Calculated properties

We ran GGA-PBE on Ga3AlO6 (R3) (+3% biaxial strain in the (0001) plane) and found that its lattice constant a is 5.151 Å, its lattice constant c is 13.26 Å, its density is 5.432 g/cm³, its mean distance to the nearest neighbour is 1.962 Å, its shortest distance from O to its first shell of neighbours is 1.933 Å and its longest distance from O to its first shell of neighbours is 2.154 Å.
We ran GGA-PBE on Ga<sub>3</sub>ScMg<sub>2</sub>O<sub>8</sub> (Cm, monoclinic) ((001) plane strained biaxially by +1.5%) and found that its lattice constant a is 17.31 Å, its lattice constant b is 3.335 Å, its lattice constant c is 5.615 Å, its density is 4.446 g/cm³, its mean distance to the nearest neighbour is 1.978 Å and its shortest distance from Ga to its first shell of neighbours is 1.884 Å.
When Al<sub>2</sub>BiLaO<sub>6</sub> (I-42m, tetragonal) ((001) plane strained biaxially by +2.4%) is calculated with r²SCAN, the lattice constant a is 5.453 Å, the lattice constant c is 7.472 Å, the density is 7.442 g/cm³, the mean distance to the nearest neighbour is 2.024 Å, the shortest distance from O to its first shell of neighbours is 1.868 Å and the longest distance from O to its first shell of neighbours is 1.949 Å.
When LiCu2VF7 (C2/c) is calculated with PBE+U, the lattice constant a is 11.59 Å, the lattice constant b is 7.563 Å, the lattice constant c is 7.514 Å and the β of the conventional cell is 118.8 °.